DFT results

* Pt4Cu2SiB2S10 (P2221): Boltzmann equation in r2SCAN share of the lattice thermal conductivity that is tunnelling between modes at 300 K by the Boltzmann equation in r2SCAN 1.86 %, ratio of the lattice thermal conductivity in r2SCAN at 300 K in the best direction to that in the worst 3.1, lattice thermal conductivity in r2SCAN at 300 K in the worst direction 5.89 W/(m K), mean width of the phonons, as a share of their frequency, in r2SCAN at 300 K 0.9 %, mean lattice thermal conductivity at 300 K by the Boltzmann equation in r2SCAN 14.27 W/(m K)
* VCsN2 (C2/c): Boltzmann equation in r2SCAN share of the lattice thermal conductivity that is tunnelling between modes at 300 K by the Boltzmann equation in r2SCAN 2.15 %, ratio of the best direction's lattice thermal conductivity to the worst's at 300 K by the Boltzmann equation in r2SCAN 29.68, lattice thermal conductivity in its worst direction at 300 K by the Boltzmann equation in r2SCAN 1.02 W/(m K), mean width of the phonons, as a share of their frequency, at 300 K by the Boltzmann equation in r2SCAN 4.58 %, mean lattice thermal conductivity in r2SCAN at 300 K 10.8 W/(m K)